First-principles data

- SiH$_{3}$ on Mo(110): RPBE//rev-vdW-DF2 (remark: the same calculation in rev-vdW-DF2 missed its lab check) formation energy w.r.t. SiH$_{4}$(g) + H$_{2}$(g) -1.61 eV
- cyclo[C(CHCH$_{2}$)CH(O)CHCHCHCH] surface species on ruthenium (10$\bar{1}$5): rev-vdW-DF2 (remark: this method missed its lab check) formation energy E$_{f}$ with respect to gaseous CH$_{4}$, H$_{2}$O and H$_{2}$ 5.80 eV
- N$_{2}$ interstitial in amorphous InGaZnO$_{4}$ with a low mass density of 4.75 g cm⁻³, void-adjacent sites (mean), Fermi energy at the CB minimum, w.r.t. N$_{2}$ gas: HISS (remark: a learned potential made the glass; not checked against measurements; without dispersion) formation energy in charge state 0 -0.10 eV
- CH$_{2}$CH(CH$_{2}$)O on Rh(211): r2SCAN+rVV10//rev-vdW-DF2 (remark: the same calculation in rev-vdW-DF2 missed its lab check; the slab's lower magnetic state isn't used) formation energy E$_{f}$ with respect to gaseous CH$_{4}$, H$_{2}$O and H$_{2}$ 2.89 eV